Calculations on Ru–acac bond cleavage in Ru(acac)2 adsorbed on Ru(101̄1) yielding surface-bound Ru(acac) and acac fragments (acac: acetylacetonate) with RPBE//rev-vdW-DF2 (remark: no saddle, and the path may rise further) yield a barrier along the proposed path, relative to the adsorbed reactant of 0.79 eV.
Calculations on MoO₂Cl₂* → MoO₂Cl* + Cl* on Mo(110) precovered with 3.6 C₂H₅/nm² (simulation cell of 1.12 nm² in the surface plane) with RPBE//rev-vdW-DF2 (remark: it may split as it lands; no saddle, and the path may rise further) yield a barrier along the proposed path, relative to the adsorbed reactant of 0.12 eV.